r2SCAN+D3(BJ) run on Pt2CuAl [P4/mmm, no. 123], neutral interstitial helium atom (He_i), supercell size: 32 atoms finished: DOS within ~0.4 eV of EF = 0.207 states/eV per atom
r2SCAN+SOC run on HfNb2P [Cmcm, no. 63], titanium-for-hafnium substitution (TiHf), 1 of 6 replaced finished: DOS within ~0.4 eV of EF = 0.479 states/eV per atom
LDA run on Co2ZrSi2 [I4/mmm, no. 139] finished: DOS within ~0.4 eV of EF = 0.594 states/eV per atom
GFN1-xTB (tight binding) run on TiPt4Se10 [P-3m1, no. 164], bismuth-for-platinum substitution (BiPt) (site 1 of 2), 1 of 12 replaced finished: DOS within ~0.4 eV of EF = 0.619 states/eV per atom
LDA run on YScGe4 [P2/c, no. 13] finished: DOS within ~0.4 eV of EF = 0.399 states/eV per atom
PBEsol run on Sc2IrPd3Si4 [P-4m2, no. 115], neutral silicon-on-palladium antisite (SiPd) (5-fold site), supercell size: 40 atoms finished: DOS within ~0.4 eV of EF = 0.395 states/eV per atom
r²SCAN run on Heusler FeCo2Ge [Fm-3m], Ti substituting for Co, 1 in 16 (remark: doubtful) finished: DOS within ~0.4 eV of EF = 0.278 states/eV per atom, spin polarisation near the Fermi level = 27.65 %, total magnetic moment per cell = 43 μ_B, maximum atom-resolved spin moment = 3.143 μ_B
LAK run on NbSnTe2SSe [Pm, no. 6] finished: DOS within ~0.4 eV of EF = 0.311 states/eV per atom